First-principles data

ZrMo2O8 (space group P-3m1), +1% uniaxial strain along [1-100]; AK13 (remark: doubtful); hole effective mass (harmonic mean over directions): 5.075 m₀
C6H4BClF3AsO2 (space group C2/c, No. 15); rVV10 (remark: doubtful); hole effective mass (harmonic mean over directions): 7.537 m₀
As1 Bi1 Ir2 S2 (space group P2_1, No. 4); TASK; hole effective mass (harmonic mean over directions): 0.438 m₀
C18H16O4S2 (space group P2_1/c, No. 14), P = 4 GPa; HLE16 (remark: doubtful); hole effective mass (harmonic mean over directions): 3.273 m₀